Calculated properties

Within optB88-vdW//rev-vdW-DF2, HCOOH* → CHOH* + O* on Mo(110), 1.1 C6H5CH3 per nm² precoverage (cell cross-section 1.75 nm^2) (remark: not checked against measurements) is found to have a reaction energy with each species adsorbed separately of -0.98 eV.
the reaction CH3CH2I* → CH3CHI* + H* on Ru(0001) precovered with 0.6 cymene per nm² (1.59 nm² cell, cymene: p-cymene) was studied in optB88-vdW//rev-vdW-DF2 (remark: not checked against measurements), where its reaction energy with each species adsorbed separately equals 1.57 eV.
Within optB88-vdW//rev-vdW-DF2, the reaction Al(iPr-amd)Cl* → Al(iPr-amd)* + Cl* on Al-terminated NiAl(100) (iPr-amd: N,N'-diisopropylacetamidinate) (remark: this method puts whole depositions too far uphill) is found to have a reaction energy with each species adsorbed separately of 0.14 eV.
c-[CH(O)CH2CH2CHCHCH2CH2CH]* + O* → c-[C(O)CH2CH2CHCHCH2CH2CH]* + OH* on Pt(111) was studied in r²SCAN+rVV10//rev-vdW-DF2 (remark: not checked against measurements), where its reaction energy with each species adsorbed separately equals -0.85 eV.
Within r²SCAN+rVV10//rev-vdW-DF2, the reaction AlCl2I* → AlCl2* + I* on Al-terminated Ni2Al3(10-11) (remark: this method puts whole depositions too far uphill) is found to have a reaction energy with each species adsorbed separately of 0.06 eV.
the reaction RhCp(CO)2* + O* → RhCp(CO)* + CO2* on Rh(100) was studied in RPBE//rev-vdW-DF2 (remark: this method puts whole depositions too far uphill; an adsorbate's ring lies on the surface, and has nearly left its metal; a ligand is bound by another atom than usual), where its reaction energy with each species adsorbed separately equals 0.41 eV.
the reaction AlH2F* → AlH2* + F* on Al-terminated D023-ZrAl3(110) was studied in optB88-vdW//rev-vdW-DF2 (remark: this method puts whole depositions too far uphill), where its reaction energy with each species adsorbed separately equals 0.27 eV.
Within optB88-vdW//rev-vdW-DF2, the rearrangement of adsorbed Ta(NH3)I to adsorbed Ta(NH2)(HI) on the N-terminated (10-11) surface of ε-TaN (remark: this method puts whole depositions too far uphill) is found to have a reaction energy with each species adsorbed separately of 1.26 eV.
Within optB88-vdW//rev-vdW-DF2, the reaction AlClI* → AlCl* + I* on Al/Cu-terminated η2-CuAl(001) (axes b < c < a) (remark: this method puts whole depositions too far uphill) is found to have a reaction energy with each species adsorbed separately of -0.14 eV.
the reaction HfCpCl3* + H* → HfCl3* + CpH* on Hf/N-terminated HfN(100) was studied in r²SCAN+rVV10//rev-vdW-DF2 (remark: this method puts whole depositions too far uphill), where its reaction energy with each species adsorbed separately equals 0.95 eV.
Within r²SCAN+rVV10//rev-vdW-DF2, H–I bond scission in HI* to give H* and I* on Si-terminated tetragonal WSi2(112) in the presence of 4.8 preadsorbed Cl per nm² (cell cross-section 1.24 nm^2) (remark: not checked against measurements; the surface itself rearranges; the layer rearranges into a higher form than its reference, and a lower one may exist) is found to have a reaction energy with each species adsorbed separately of -1.11 eV.
The etch step (*N)2(*NH)Si(NH2) + HCl(g) + H2O(g) → (*N)2(*NH)SiCl + H2O(g) + NH3(g) (HCl replacing NH2, with H2O as the proton's relay) on β-Si3N4(0001) with 6.0 NH2 and 6.0 NH per nm² (1.50 nm² cell) was studied in RPBE//r²SCAN+rVV10 (remark: not checked against measurements), where its ΔE_rxn (separated reactants → separated products) equals -0.49 eV, its reaction energy to the adsorbed products, referenced to the separated reactants, excluding desorption equals -0.71 eV and its co-desorption energy of the two gaseous products equals 0.22 eV.